## ScYAl2O6 in P4/mmm
PBE results
average volume per atom: 10.0 Å3/atom

## Ni4N in Pm-3m
SCAN results
magnetic moment: 0.39 μ_B/atom

## Ti4CrFe2Co in R3m
PBE results
crystallographic density Dx: 6.550 g/cm^3
average nearest-neighbor distance ⟨dNN⟩: 2.553 Å
length of lattice vector a: 4.203 Å
lattice constant c: 20.58 Å
average distance from the Co site to its 14 nearest neighbors: 2.746 Å

## Mo3Al in Immm, under +1.5% shear between [010] and [001]
PBE results
DOS within ~0.2 eV of EF: 0.769 states/eV per atom
average electron speed at the Fermi level: 3.696 10⁵ m/s
ΔE vs. the undeformed cell: 0.755 meV per atom
shearing stress (τ): 1.028 GPa